First-principles data

| Formula | Symmetry | System | Theory | Remark | Energy of formation [eV per atom] |
|---|---|---|---|---|---|
| tetragonal WCo$_{4}$ | I4/m, no. 87 | - | DFT (PBEsol) | - | 0.00 |
| orthorhombic CuInSbSe$_{4}$ | Imma, no. 74 | - | r2SCAN+D4 | - | -0.38 |
| orthorhombic Y$_{3}$Ga$_{7}$ | Cmmm, no. 65 | - | BEEF-vdW | doubtful: it includes the strain energy of another functional's geometry | -0.53 |
| tetragonal Pd$_{9}$AuSn$_{2}$ | P4/mmm, no. 123 | - | BLYP | doubtful: it includes the strain energy of another functional's geometry | -0.14 |
| Ni6ZnIn | P-6m2 | spins ferromagnetic | r2SCAN meta-GGA | - | -0.06 |
| tetragonal Nb$_{4}$Ag | I4/m, no. 87 | - | r2SCAN meta-GGA | - | 0.18 |
| tetragonal CaAg$_{2}$CuF$_{8}$ | I$\bar{4}$, no. 82 | - | r2SCAN meta-GGA | - | -2.08 |
| HgZn2S2Se | R3m | - | HSE06 hybrid DFT | - | -0.65 |
| CaAuBi | P4/nmm | - | LAK | doubtful: it includes the strain energy of another functional's geometry | -0.53 |
| Cu3 F7 Ru1 | Cm, monoclinic | - | SevenNet-l3i5 (machine-learned potential) | - | -1.40 |
| monoclinic Mg$_{4}$Se$_{2}$I$_{3}$Br | Cm, no. 8 | - | r2SCAN+D3(BJ) | - | -1.52 |
| Hf2VSi2 | P4/mbm | - | OFR2 | - | -0.73 |
| trigonal Ti$_{3}$S$_{4}$Te$_{2}$ | P$\bar{3}$m1, no. 164 | - | rev-vdW-DF2 | - | -1.23 |
| orthorhombic Cu$_{2}$CrSe$_{4}$ | Ama2, no. 40 | - | mBEEF | doubtful: it includes the strain energy of another functional's geometry | -0.09 |
| tetragonal ZrNi$_{5}$As | P4/mmm, no. 123 | - | DFT (PBEsol) | - | -0.36 |
| Sc4Rh8Zn2InGa | I4/mmm | - | r2SCAN meta-GGA | - | -0.90 |
| tetragonal ZrTiZnGa | I$\bar{4}$m2, no. 119 | - | DFT (PBEsol) | - | -0.40 |
| orthorhombic ordered MgS$_{0.25}$Se$_{0.75}$ | Pmm2, no. 25 | - | DFT-LDA | doubtful: it includes the strain energy of another functional's geometry | -1.23 |
| Ta3Ru4Ti | I4/mmm | - | r2SCAN meta-GGA | - | -0.48 |
| LaGe | F-43m | - | BEEF-vdW | doubtful: it includes the strain energy of another functional's geometry | -0.05 |
| rhombohedral Na$_{4}$SnP$_{2}$ | R$\bar{3}$m, no. 166 | - | r2SCAN meta-GGA | - | -0.27 |
| C6H12S2 | P-1 | - | r2SCAN+D3(BJ) | - | -0.16 |
| hexagonal Ba$_{3}$Mn$_{2}$O$_{3}$S$_{4}$ | P6$_{3}$, no. 173 | - | HSE06 hybrid DFT | - | -1.82 |
| tetragonal SrPbBi$_{2}$ | P4/mmm, no. 123 | - | DFT-LDA | - | -0.50 |
| tetragonal Y$_{2}$MnPt$_{9}$ | I4/mmm, no. 139 | - | r2SCAN meta-GGA | not the ground state | -0.84 |
| trigonal FrKNaAuTe$_{2}$ | P3m1, no. 156 | - | DFT (PBEsol) | - | -0.71 |
| hexagonal V$_{3}$MnGa$_{2}$C$_{2}$ | P$\bar{6}$m2, no. 187 | - | PET-OMat-S (machine-learned potential) | - | -0.45 |
| Sc2Au2Cd3 | C2/m | - | r2SCAN meta-GGA | - | -0.51 |
| GaScN2 | P-3m1 | - | RPA@r2SCAN | - | -1.08 |
| tetragonal TlLiHgTe$_{2}$ | I$\bar{4}$m2, no. 119 | - | AM05 | - | -0.47 |
| cubic FePd | Pm$\bar{3}$m, no. 221 | - | r2SCAN meta-GGA | not the ground state; doubtful: it includes the strain energy of another functional's geometry | -0.01 |
| Cd₄SeSTe₂ | Aem2 | - | WC | doubtful: it includes the strain energy of another functional's geometry | -0.47 |